reaction TiCpCl3* → TiCl3* + (Cp)* on Si-terminated C54-TiSi2(111) precovered with 17.6 Ti per nm², A = 1.36 nm² by rev-vdW-DF2 (remark: DFT didn't follow the whole path) -> Ti-C separation at the saddle point for the dissociating bond 2.21 Å, magnitude of the imaginary frequency at the transition state in the rigid-slab approximation 69 cm-1, zero-point energy correction to the forward activation energy -0.11 eV